formula; space group; system; method; result
w-aluminum nitride; -; missing aluminum atom adjacent to aluminum-site gallium, charge -1, spin 1, about C1 symmetry, nucleus: N with 3 Al at 1.87 to 1.89 Å, with the most spin; HSE06; "isotropic ¹⁴N hyperfine coupling a 14.9 MHz; axial ¹⁴N hyperfine coupling b (A∥ = a + 2b) 18.4 MHz; quadrupole coupling eQVzz/h of ¹⁴N 5.40 MHz; field-gradient asymmetry η 0.04; net spin on the atom (in its Voronoi cell) 0.812 electrons; net s spin on the atom (in its PAW sphere) 0.021 electrons"
BN; F-43m; O on N's site next to a vacancy of B, charge -1, spin 1/2, about Cs symmetry, nucleus: N with 4 B at 1.56 to 1.59 Å, 2.44 Å from the atom with the most spin, mean of 2 alike; DD-PBE0 on HSE06 geometries; "isotropic ¹⁴N hyperfine coupling a 7.45 MHz; axial ¹⁴N hyperfine coupling b (A∥ = a + 2b) 2.49 MHz; quadrupole coupling eQVzz/h of ¹⁴N 0.16 MHz; net spin on the atom (in its Voronoi cell) 0.039 electrons"